Q: What does r2SCAN+rVV10 give for amorphous Si19In14As7Se60 (remark: a learned potential made the glass)?
A: The mass density ρ_m is 4.11 g/cc.

Q: What does r2SCAN+rVV10 give for amorphous Si0.5Hf0.27Al0.23O0.754N0.754 (remark: a learned potential made the glass)?
A: The isochoric specific heat capacity from harmonic phonons at 100 K is 0.146 kJ/(kg K), the isochoric specific heat capacity from harmonic phonons at 150 K is 0.236 kJ/(kg K), the isochoric specific heat capacity from harmonic phonons at 200 K is 0.314 kJ/(kg K), the isochoric specific heat capacity from harmonic phonons at 250 K is 0.380 kJ/(kg K), the isochoric specific heat capacity from harmonic phonons at 300 K is 0.433 kJ/(kg K) and the isochoric specific heat capacity from harmonic phonons at 400 K is 0.511 kJ/(kg K).

Task: estimate the DFT-r2SCAN result for amorphous 73.7HfO2·21.1ZrO2·5.3Al2O3 (remark: a learned potential made the glass).
Answer: low-frequency dielectric constant 19.298

Q: What does DFT-HSE06 give for amorphous Ge22Si15As19Se44 (remark: a learned potential made the glass)?
A: The theoretical energy gap excluding band tails is 1.969 eV.